Calculations on the tetragonal ZnInGeAs3(110) surface (I-42d) with DFT-r2SCAN yield a surface energy per unit area of 0.63 J/m².
Calculations on the (100) surface of Ag2CdSiSe3S (P1) with DFT-r2SCAN yield a surface energy per unit area of 0.33 J/m².
Calculations on the orthorhombic Er4O4S3(013) surface (Amm2) with r2SCAN+rVV10 yield a surface energy per unit area of 1.20 J/m².
Calculations on the monoclinic HfZr2C2(10-1) surface (C2/m) with DFT-r2SCAN yield a surface energy per unit area of 1.96 J/m².
Calculations on the (102) surface of Ag2InGaTe4 (I-4) with r2SCAN+rVV10 yield a surface energy per unit area of 0.43 J/m².
With DFT-r2SCAN, we obtain for the orthorhombic Hf2ZrAlN(130) surface (Cmcm) a surface energy per unit area of 1.92 J/m².
Calculations on the tetragonal TiNi6Ga(112) surface (P4/mmm) (non-spin-polarized) with DFT-PBEsol yield a surface energy per unit area of 2.34 J/m².
Calculations on the tetragonal Si2BP(101) surface (I-42d) with DFT-r2SCAN (remark: may be polar) yield a surface energy per unit area of 1.73 J/m².
With r2SCAN+rVV10, we obtain for the monoclinic Sc2GeSe4(100) surface (C2/m) a surface energy per unit area of 0.20 J/m².
With DFT-r2SCAN, we obtain for the orthorhombic LiAlTiO4(001) surface (Imma) a surface energy per unit area of 1.29 J/m².
With DFT-r2SCAN, we obtain for the antiperovskite Er3TlC(310) surface a surface energy per unit area of 1.60 J/m².
With r2SCAN+rVV10, we obtain for the rhombohedral Pd3Ge4(10-11) surface (R-3m) a surface energy per unit area of 1.02 J/m².
With DFT-r2SCAN, we obtain for the monoclinic Zn2Sn2SbP3(001) surface (C2) a surface energy per unit area of 0.65 J/m².
With r2SCAN+rVV10, we obtain for the rhombohedral YBi3Te6(0001) surface (R3m) a surface energy per unit area of 0.17 J/m².
With r2SCAN+rVV10, we obtain for the (110) surface of γ-S3O9 (Pna21) a surface energy per unit area of 0.12 J/m².
Calculations on the orthorhombic K3In4Bi4(105) surface (Immm) with r2SCAN+rVV10 (remark: perhaps lowered by a distortion) yield a surface energy per unit area of 0.38 J/m².